Simulation summary

r²SCAN run on orthorhombic YCrB₄ (Pbam) finished: highest spin moment in any atom-centred sphere = 1.66 μ_B, energy of the most stable non-altermagnetic spin configuration with respect to the most stable altermagnetic one = -206 meV per magnetic atom